First-principles data

Compound  Space group  Case  Theory  Remark  DOS near EF (about ±0.4 eV) [states/eV per atom]
V₃B₂  P4/mbm  vanadium-site Sb (12-fold site), 1 in 18  r2SCAN+SOC  -  0.360
Al₂Sc  Cmmm  -  MVS  -  0.346
Zr4ZnO2  P21/m  -  HSEsol  -  0.380
La4Rh3  I-43d  neutral Rh interstitial, 28-atom cell  DFT-r2SCAN  doubtful: the average over energy may be far from the value at the Fermi level itself, and can even change the other way  0.567
NiAgCu6  Pm  -  r2SCAN+rVV10  -  0.421
AlCr₃  Pm3̄n  -  DFT-r2SCAN  -  0.634
ordered Hf₂.₅Ti₀.₅ZrO  I4/mmm  -  AM05  -  0.821
W₃NbSe₇Te  P3m1  W-site Bi (site 1 of 3), 1 in 9  rev-vdW-DF2  -  0.334